Simulation summary

Formula  Symmetry  Case  Functional  Remark  Result
c-boron nitride  -  pair made of substitutional carbon on the boron site and substitutional carbon on the boron site (CB–CB), charge -1, spin 1/2, about C1 symmetry, nucleus: B with 4 N at 1.49 to 1.59 Å, 2.81 Å from the atom with the most spin  DFT-HSE06  this charge is never the stable one; in a test radical the isotropic part was over 25% off the all-electron value  ¹¹B Fermi contact term A$_{iso}$ -9.02 MHz; axial part b of the boron-11 hyperfine tensor (where A∥ = a + 2b) 1.45 MHz
rock-salt magnesium oxide  -  pair made of substitutional titanium on the magnesium site and substitutional boron on the magnesium site (TiMg–BMg), charge 0, spin 3/2, about C1 symmetry, nucleus: B with 3 O at 1.51 to 1.54 Å and 3 Mg at 2.51 to 2.54 Å, part of the defect, 3.03 Å from the atom with the most spin  PBEsol on HSE06 geometries  a state with opposed spins is lower; the ground state is unsure  ¹¹B Fermi contact term A$_{iso}$ 188 MHz; axial part b of the boron-11 hyperfine tensor (where A∥ = a + 2b) 9.92 MHz; nuclear quadrupole coupling constant of ¹¹B -0.80 MHz; ∫(ρ↑ − ρ↓) dV over the atom's Voronoi cell 0.558 electrons
wurtzite gallium nitride  -  pair made of substitutional iron on the gallium site and substitutional boron on the gallium site (FeGa–BGa), charge 0, spin 5/2, about C1 symmetry, nucleus: B with 4 N at 1.65 to 1.68 Å, part of the defect, 3.12 Å from the atom with the most spin  r2SCAN on HSE06 geometries  in a test radical the isotropic part was over 25% off the all-electron value  ¹¹B Fermi contact term A$_{iso}$ 1.16 MHz; axial part b of the boron-11 hyperfine tensor (where A∥ = a + 2b) 0.83 MHz
diamond-cubic germanium  Fd$\bar{3}$m  pair made of a substitutional sulfur dopant and a substitutional boron dopant (SGe–BGe), at the measured lattice, charge 0, spin 1/2, about Cs symmetry, nucleus: B with 1 S at 2.01 Å and 3 Ge at 2.13 to 2.18 Å, part of the defect, 4.16 Å from the atom with the most spin  r2SCAN on HSE06 geometries  in a test radical the isotropic part was over 25% off the all-electron value  ¹¹B Fermi contact term A$_{iso}$ -0.23 MHz; axial part b of the boron-11 hyperfine tensor (where A∥ = a + 2b) 1.12 MHz
4H-silicon carbide  -  pair made of substitutional gallium on the silicon site and substitutional boron on the carbon site (GaSi–BC), 4H polytype, charge -1, spin 1/2, on the hexagonal site of Si and the quasi-cubic site of C, about Cs symmetry, nucleus: B with 3 Si at 1.91 Å and 1 Ga at 2.12 Å, part of the defect and with the most spin  PBEsol on HSE06 geometries  -  ¹¹B Fermi contact term A$_{iso}$ 16.8 MHz; axial part b of the boron-11 hyperfine tensor (where A∥ = a + 2b) 23.2 MHz; nuclear quadrupole coupling constant of ¹¹B 2.23 MHz; ∫(ρ↑ − ρ↓) dV over the atom's Voronoi cell 0.360 electrons
Si2N2O  Cmc21  B on Si's site next to P on Si's site, charge +1, spin 1/2, about C1 symmetry, nucleus: B with 1 O at 1.43 Å and 3 N at 1.54 to 1.66 Å, part of the defect, 1.66 Å from the atom with the most spin  DD-PBE0 on HSE06 geometries  not fully relaxed  ¹¹B Fermi contact term A$_{iso}$ -16.6 MHz; axial part b of the boron-11 hyperfine tensor (where A∥ = a + 2b) 2.11 MHz; nuclear quadrupole coupling constant of ¹¹B -1.08 MHz; ∫(ρ↑ − ρ↓) dV over the atom's Voronoi cell -0.012 electrons
wurtzite aluminum nitride  P6$_3$mc  pair made of substitutional calcium on the aluminum site and substitutional boron on the aluminum site (CaAl–BAl), charge 0, spin 1/2, about Cs symmetry, nucleus: B with 3 N at 1.44 to 1.54 Å, part of the defect, 2.84 Å from the atom with the most spin  PBEsol on HSE06 geometries  -  ¹¹B Fermi contact term A$_{iso}$ 1.44 MHz; axial part b of the boron-11 hyperfine tensor (where A∥ = a + 2b) 0.56 MHz; nuclear quadrupole coupling constant of ¹¹B 3.14 MHz; ∫(ρ↑ − ρ↓) dV over the atom's Voronoi cell 0.002 electrons
C (carbon)  Fd$\bar{3}$m  pair made of a substitutional magnesium dopant and a substitutional boron dopant (MgC–BC), charge 0, spin 1/2, about Cs symmetry, nucleus: B with 3 C at 1.52 Å and 1 Mg at 1.88 Å, part of the defect, 3.24 Å from the atom with the most spin  r2SCAN on HSE06 geometries  in a test radical the isotropic part was over 25% off the all-electron value  ¹¹B Fermi contact term A$_{iso}$ -5.15 MHz; axial part b of the boron-11 hyperfine tensor (where A∥ = a + 2b) 0.57 MHz
quartz (silica)  P3$_2$21  pair made of substitutional sulfur on the oxygen site and substitutional boron on the silicon site (SO–BSi), charge 0, spin 1/2, about C1 symmetry, nucleus: B with 3 O at 1.37 Å, part of the defect, 2.52 Å from the atom with the most spin  DD-PBE0 on HSE06 geometries  -  ¹¹B Fermi contact term A$_{iso}$ -0.78 MHz; axial part b of the boron-11 hyperfine tensor (where A∥ = a + 2b) 0.84 MHz; nuclear quadrupole coupling constant of ¹¹B 3.43 MHz; ∫(ρ↑ − ρ↓) dV over the atom's Voronoi cell -0.003 electrons